DFT results

Si dangling bond back-bonded to three Si atoms, plus added O, near the nitrided SiO2/Si(001) interface, 1.4 Å deep in Si, measured from interface 1 / HSE06 (remark: one site in one model; the site was built around H, so may be tight; a lower structure may be missing; the passivant also bonds to other atoms; the defect moves or rebonds away from this site; not checked against measurements) / passivation reaction energy (negative if exothermic) exchanging atoms with O2 molecules (Fermi level at mid-gap of Si): -3.00 eV / passivation reaction energy (negative if exothermic) from H2O, releasing H2 (Fermi level at mid-gap of Si): -0.38 eV
clausthalite (lead selenide), Ta dopant on a Pb site, under the most favourable growth conditions for the dopant, Δμ_Ta = -0.4 eV and Δμ_Pb = 0 eV relative to the elemental phases / r²SCAN+rVV10 with HSE06 band edges (remark: not checked against measurements) / formation energy with Fermi level at valence band top (charge +3): -0.47 eV / formation energy with Fermi level in mid gap: 0.61 eV
reaction Si2H6* → 2 SiH3* on Ni/Si-terminated NiSi(111) precovered with 1.9 (EtCp) per nm², in-plane cell area 1.54 nm² / harmonic transition-state theory on optB88-vdW//rev-vdW-DF2 (remark: the same calculation in rev-vdW-DF2 missed its lab check on clean surfaces' barriers; the barrier may be far too high, as the top wasn't joined to the reactant; any barrier to entering the layer is left out; no saddle, as the path falls straight to the products) / log10 of the reaction probability per collision from the gas (300 °C, if the layer doesn't block it): -6.5
tantalum (Ta) [#136], C–vacancy complex, energetically most favorable Ta site / r²SCAN+rVV10 on rescaled r²SCAN geometries (remark: not checked against measurements; includes the vacancy's move to another kind of site) / log10 of the vacancies per host atom needed to trap half of the C (100 °C): -5.2 / log10 of the vacancies per host atom needed to trap half of the C (400 °C): -3.0 / log10 of the vacancies per host atom needed to trap half of the C (800 °C): -2.0